Simulation summary

With DFT (r2SCAN), we obtain for Ca₂Pt₃AgAl₄ (P-4m2) a unscreened plasma energy of free electrons of 4.71 eV, a least unscreened plasma energy over polarisations of 3.72 eV, a lowest plasmon of 13.53 eV, a plasmonic quality −ε1/ε2 at 633 nm of 1.3, a sunlight absorbed by an opaque piece of 27 % and a daylight through a 10 nm film of 36 %. Calculations on Tl₃CeSc₂S₆ (C2/m) with r2SCAN+rVV10 yield a site moments (Ce) of 0.99 μB. Calculations on RbSc(SO₄)₂ (P-3m1) with DFT (r2SCAN) yield an electron mass (in the ab plane) of 1.1 m_e and an electron mass (along c) of 16 m_e. Calculations on Zr2Pd8Si (Immm) with DFT (r2SCAN) yield a field gradient Vzz (Zr) of -4.04 ×10²¹ V/m², a field gradient's asymmetry (Zr) of 0.72, a quadrupole coupling size (Zr) of 17.2 MHz, a highest NQR line (Zr) of 4.77 MHz, a field gradient Vzz (Si) of 3.83 ×10²¹ V/m² and a field gradient's asymmetry (Si) of 0.59.